NbW2 (I4/mmm) was studied in DFT (PBE), where its density of electronic states g(E) within roughly 0.4 eV on either side of the Fermi level equals 0.437 states/eV per atom.
A neutral As-on-In antisite (next to 3 As and 1 Sb) in In3GaAs2Sb2 (R3m) (32-atom cell) was studied in DFT (PBE), where its mean radial shift ⟨Δr⟩ of the defect's first neighbours (negative if inward) equals -0.041 Å and its maximum atomic displacement in the host lattice equals 0.111 Å.
A 2D sheet of In6Te3SeS2 was studied in DFT (PBEsol) (remark: doubtful), where its electron affinity equals 4.41 eV.
Within r2SCAN meta-GGA, Be3P2 (Ia-3) is found to have a ΔEf of -0.31 eV per atom.
sinoite (Si2N2O) was studied in PBE0@PBE, where its computed E_gap equals 7.09 eV.
Within r2SCAN meta-GGA, VHf2NbO8 (I-4) is found to have an average volume per atom of 10.7 Å3/atom.
ordered Sn0.5Ge0.5 (P-3m1) was studied in r2SCAN meta-GGA, where its density of electronic states g(E) within roughly 0.4 eV on either side of the Fermi level equals 0.048 states/eV per atom.
MnPdGe (P-62m) was studied in r2SCAN meta-GGA, where its ΔEf equals -0.41 eV per atom.
Within DFT (PBEsol), substitutional P (site 2 of 4) in Si (P-1) (1 in 32) (remark: doubtful: it includes the strain energy of another functional's geometry) is found to have an energy of substitution of 0.45 eV.
Neutral H at an interstitial site in ordered Zr0.25Ti0.75O2 (C222) (36-atom cell) was studied in r2SCAN meta-GGA (remark: doubtful), where its total spin magnetic moment of the cell equals 0.481 μ_B and its largest single-site spin moment (m_max) equals 0.084 μ_B.
Within DFT (PBE), the Al4GeO8 (001) surface (C2/m) (22.8 Å film) is found to have an electron affinity of 4.62 eV.
Within PET-OMat-S (machine-learned potential), Na-site Hg in NaI (I4/mmm) (under -1.2% of biaxial strain in the (001) plane, 1 in 16) is found to have an energy of substitution of 2.73 eV.